Crystal & System & Method & Remark & In 3d core-level binding energy shift relative to the In average in the defect-free film [eV] \\
\hline
InGaZnO4 (amorphous, quench rate = 3 K/ps) & In atom (neighbours O at 2.04, 2.16, 2.19, 2.23, 2.24 and 2.63 Å; nearest metal In at 3.22 Å; 2.28 Å from the defect) at interstitial H (charge +1; as a hydroxyl; nearest metals In at 2.3 Å, Zn at 2.4 Å, Zn at 2.4 Å, Ga at 2.7 Å and In at 2.8 Å) & HSE06 ΔSCF on r2SCAN geometries & not checked against measurements; a learned potential made the glass; includes a lasting rearrangement of the glass; without the cell's charged background, about 0.2 eV higher per unit of positive charge & -0.05 \\
amorphous indium gallium oxide with an atomic In:Ga ratio of 3:1 & In atom (with a share of the trapped electrons; neighbours O at 2.11, 2.11, 2.26 and 2.42 Å; nearest metal Ga at 2.74 Å; 1.66 Å from the defect) at an O vacancy holding one H (charge -1; as H on metal; the missing O was bonded to 3 In and 1 Ga; nearest metals Ga at 1.3 Å, In at 1.7 Å, In at 2.6 Å, In at 2.6 Å and In at 3.7 Å) & r2SCAN ΔSCF & not checked against measurements; a learned potential made the glass; metals trap two of the electrons, and in HSE06 such forms are almost never as stable as charge +1; without the cell's charged background, about 0.2 eV higher per unit of positive charge & -0.63 \\